Task: estimate the sX-LDA result for C4H2N2Te4 (P2_1/c, No. 14) (at 4.5 GPa).
Answer: theoretical energy band gap 0.0 eV

Task: estimate the BEEF-vdW result for P9Se4S2 (P-1).
Answer: density of electronic states g(E) within roughly 0.4 eV on either side of the Fermi level 0.232 states/eV per atom

Task: estimate the HSE06 result for Fe6Cu3PdNi2 (P4/mmm, No. 123).
Answer: density of electronic states g(E) within roughly 0.4 eV on either side of the Fermi level 0.409 states/eV per atom, electron spin polarization in an energy window around EF -47.52 % and largest on-site spin moment 3.247 Bohr magnetons

Task: estimate the r2SCAN result for ZrFeRu4 (F-43m, No. 216) (on the lattice of ZrFeCo4).
Answer: nearest-neighbor distance averaged over all atoms 2.511 angstrom and average distance from the Ru site to its 6 nearest neighbors 2.380 angstrom